Computed values

hydrogen-passivated (2×1) reconstruction of the silicon (001) surface, outside the reaction site, reaction I* + H* → HI(g) (recombinative desorption) at the two atoms of one dimer (Si-I and Ge-H), 2.36 nm² surface cell by RPBE//r2SCAN+rVV10 (remark: not checked against measurements) => energy of reaction to the separated products 2.08 eV, ΔE$_{r}$ to the adsorbed product state, prior to desorption 2.02 eV, E$_{des}$ of the gaseous product 0.05 eV
bare Ta(110), reaction WCl4* → WCl3* + Cl* (further dissociation; following WCl5 → WCl4* + Cl*; the grafted W is bonded to four Ta of the surface), 1.23 nm² cell by rev-vdW-DF2//r2SCAN+rVV10 (remark: not checked against measurements; other bonds change too; the starting surface has a lower form) => reverse barrier height E$_{b}$,rev 1.67 eV
Ti diffusion along the Σ11 (332)[1-10] symmetric tilt grain boundary in bcc Mo by r2SCAN (remark: this method missed its lab check) => segregation energy from the Mo lattice interior, most stable bulk site as reference (negative = stable segregation) 0.10 eV
an extra Ag atom in amorphous SiO2 of ordinary density, built by bond switching, charge +1, mean over cells' lowest sites by r2SCAN (remark: the glass is a bond-switching model) => Bader charge of Ag 0.77 e, N↑ − N↓ 0.0 μ_B
substitutional Rh replacing one Si atom in the outermost plane of the Si-terminated MnP-type RhSi(011) surface, lattice constants ordered b < a < c by rev-vdW-DF2 (remark: this method missed its lab check on pure metals) => ΔE$_{sub}$ (Rh from Rh(s), Si to Si(s)) 2.49 eV, segregation energy relative to the equivalent site 4.2 Å below the surface (negative if this site is favored) -0.86 eV
amorphous In-Ga-Zn oxide (In:Ga:Zn = 5:1:6), O atom (bonded to 2 In and 2 Zn; 3.06 Å from the defect) at an O vacancy holding one H (charge +1; as H on metal; the missing O was bonded to 4 Zn; nearest metals Zn at 1.9 Å, Zn at 1.9 Å, Zn at 1.9 Å, Zn at 2.2 Å and Ga at 3.4 Å) by r2SCAN (remark: such values missed their lab check; a learned potential made the glass; the sign means little, as η is near 1) => C_Q (e²qQ/h) of ¹⁷O -1.34 MHz, quadrupolar asymmetry 0.93
Sb2 Te3, Sb PKA, tetradymite structure, recoil atom with 6 Te bonds, 140-atom supercell at 0 K, r2SCAN+rVV10 equilibrium lattice, kicked along [-0.07 1 -0.93 -0.04], 44° off the nearest bond, line of flight 2.0 Å from the Sb atom 3.8 Å ahead by r2SCAN molecular dynamics (remark: not checked against measurements; from the kinematics of one head-on collision with a free atom) => kinematic threshold energy E$_{th}$ of incident Xe ions for any lasting lattice damage 9.53 eV, threshold electron energy for any lasting knock-on damage 384 keV
p(2×2)-reconstructed Ge(100) slab (initially adsorbate-free, tilted dimers) with Br added at a surface density of 1.6 nm⁻², recoil ejection of GeBr from the surface, one run with GeBr recoiling as a unit at an initial 6.775 eV along the outward normal, bound to the surface by 3 Ge–Ge bonds, its Ge starting 2.18 Å below the uppermost atom, 1.28 nm² supercell at 0 K by r2SCAN molecular dynamics => maximum displacement magnitude among slab atoms when the GeBr has just cleared the surface 1.25 Å
2×2-reconstructed GaN(0001) surface with N adatoms and H coverage, reaction Ga(CH3)3(g) + H* → Ga(CH3)2* + CH4(g) (exchange with a surface group; the molecule's C atom bonds to the surface group's H atom, and the rest of the molecule stays on the surface) at a surface N adatom, 1.05 nm² surface cell by rev-vdW-DF2//r2SCAN+rVV10 (remark: not checked against measurements; a lower path may exist) => ΔE‡ (from the adsorbed state) 0.99 eV, energetic span δE, max(E$_{j}$ − E$_{i}$) with state j after state i, desorption included 0.99 eV
hydroxylated β-Ga2O3(010), with 5.8 terminal OH and 5.8 bridging OH per nm², reaction O-H* + GaMe2(OiPr) → O-GaMe(OiPr)* + CH4 (first ligand exchange), 1.37 nm² cell by r2SCAN+rVV10 (remark: not checked against measurements) => adsorption energy before reaction (negative if bound) -2.03 eV, energy of reaction from isolated reactants to isolated products, at the best site identified -2.85 eV
polar orthorhombic ZrO$_{2}$ (space group 29) with cation-site Na at 6.25% and compensating O vacancies on 4.69% of the O sublattice, zero stress, single Zr$_{30}$Na$_{2}$O$_{61}$ SQS, single domain, axis 1 ∥ long axis, axis 3 ∥ P (fluorite reference) by HSE06 (remark: not checked against measurements) => elastic stiffness coefficient c44 (Voigt notation) 70 GPa, elastic stiffness coefficient c55 (Voigt notation) 64 GPa, elastic stiffness coefficient c66 (Voigt notation) 89 GPa
non-crystalline In-Zn oxide of metal composition In:Zn = 1:1, Zn atom (bonded to 4 O; 3.83 Å from the defect) at interstitial H (charge +1; as a hydroxyl; nearest metals In at 2.6 Å, In at 2.7 Å, In at 2.8 Å, Zn at 3.0 Å and In at 3.1 Å) by r2SCAN (remark: not checked against measurements; a learned potential made the glass; without the cell's charged background, about 0.2 eV higher per unit of positive charge; with the core hole its sign may differ) => initial-state chemical shift of the Zn 1s binding energy from its mean in the defect-free film 0.20 eV, initial-state contribution to the Zn 1s binding energy shift, referenced to the same atom with no defect present 0.14 eV
the reaction CH3CH2OH* → CH2CH2OH* + H* on Ru(0001) precovered with 2.9 PF3 per nm², 1.02 nm² cell by optB88-vdW//rev-vdW-DF2 (remark: not checked against measurements) => ΔE of reaction with adsorbates at infinite separation -0.02 eV
polar orthorhombic Hf$_{0.5}$Zr$_{0.5}$O$_{2}$ (space group 29) with cation-site Ba at 3.12% and compensating O vacancies on 1.56% of the O sublattice, Zr$_{16}$Hf$_{15}$BaO$_{63}$ SQS supercell, one configuration, matched to the polar phase's (111) plane at +1% biaxial strain, own lowest-energy orientation by HSE06 on r2SCAN+rVV10 geometries (remark: not checked against measurements) => energy of the highest filled state with respect to the polar Pca2_1 film's, with the anions as the alignment reference 0.00 eV, conduction-band-minimum shift from the polar Pca21 film's value, anion-aligned 0.00 eV
V_O+N near the a-Al$_{2}$O$_{3}$/ZnO(11$\bar{2}$0) interface, z = 0.5 Å into ZnO, with z = 0 at interface 1 by HSE06 (remark: one site in one model) => total spin moment in charge state +3 2 μ_B, length of the shortest bond formed by the N atom, with O, charge state +3 1.231 Å, IAO charge of the N atom, charge state +3 -0.42 e, maximum Hirshfeld spin moment on a single atom (N), charge state +3 0.96 μ_B
first transition state in the aqueous cleavage of the Si-O bond of Si(OH)2-O in the ring Si(OH)2O(SiH2O)3 (a cluster model of SiO2) by HF2⁻ with NH4⁺, 3 further explicit waters, etchant at 1 mol/L, its parts already together, associative path; at this point: Si-F forms and H transfer by B3LYP-D4/C-PCM => Si-O bond distance (bond to the leaving group) 1.634 Å, imaginary frequency magnitude 144 1/cm, forming Si–F bond distance 2.251 Å, attack angle relative to the bond to the leaving group 81 °